Task: estimate the PBEsol result for polar Pca2₁ Hf0.5Zr0.5O2 with cation-site fractions of 9.38% Sc and 9.38% V (zero pressure, one Hf13Zr13Sc3V3O64 SQS) (remark: not checked against measurements).
Answer: average high-frequency dielectric constant ε∞ 5.66

Q: What does LAK on r²SCAN geometries give for Sn-doped InGaZnO4 (R3m, 4% of Zn sites, 4.9×10²⁰ cm⁻³) (crystal with separate Ga and Zn layers, neutral dopants in a periodic supercell, undoped r2SCAN lattice parameters, without SOC) (remark: not checked against measurements; the mass is rough, as the band is strongly mixed)?
A: The band velocity renormalization v/v_undoped at the Fermi surface (corrected for Brillouin-zone folding) is 1.15.

Q: What does r²SCAN+rVV10 give for the etch step (*GeF)(*Si)2SiF + H(g) → (*Si)2SiHF + *GeF• (H• breaking the Si-Ge dimer bond, from the Si side) on (100)-oriented Si0.5Ge0.5 with a 2×1 surface whose dimer atoms each carry one F (at a site with one Si that starts bonded to F at 1.60, Si at 2.35, Si at 2.36 and Ge at 2.47 Å, whose 2.47 Å bond breaks, 1.22 nm² cell) (remark: its k-points omit Γ, so the gap may be too wide; one random arrangement of the alloy)?
A: The theoretical thin-slab bandgap (before the etch step, surface states included) is 1.41 eV and the theoretical thin-slab energy gap with the products still on the surface, taking surface states into account is 0.94 eV.

Q: What does optB88-vdW//rev-vdW-DF2 give for SiHI2 adsorbed on Si-terminated Mo3Si(110) precovered with 4.4 Cl per nm² (1.35 nm² cell) (remark: the same calculation in rev-vdW-DF2 missed its lab check on clean surfaces; the layer rearranges into a higher form than its reference, and a lower one may exist)?
A: The ΔE_form with HI, SiH4 and H2 gases as the energy reference is -3.46 eV.